DFT results

We ran hybrid DFT (HSE06) on Ca on Sn's site in rutile SnO2 [P42/mnm] (charge -1, spin 1/2, about Cs symmetry, nucleus: Ca with 6 O at 2.19 to 2.37 Å, part of the defect, 2.37 Å from the atom with the most spin) (remark: the isotropic part lacks core polarization) and found that its ⁴³Ca principal hyperfine constant A1 (smallest in magnitude) is 2.21 MHz, its principal ⁴³Ca hyperfine coupling of middle magnitude is 2.49 MHz and its largest-magnitude principal value of the ⁴³Ca hyperfine tensor is 2.59 MHz. When a Ca–F defect pair (Ca(Y)–F(O)) in cubic Y2O3 (charge +1, spin 1/2, on the Y site with 6 O at a mean 2.28 Å, about C1 symmetry, nucleus: Ca with 5 O at 2.28 to 2.48 Å and 1 F at 2.43 Å, part of the defect, 2.48 Å from the atom with the most spin) is calculated with hybrid DFT (HSE06) (remark: the isotropic part lacks core polarization), the ⁴³Ca principal hyperfine constant A1 (smallest in magnitude) is 0.04 MHz, the principal ⁴³Ca hyperfine coupling of middle magnitude is 1.56 MHz and the largest-magnitude principal value of the ⁴³Ca hyperfine tensor is 1.66 MHz.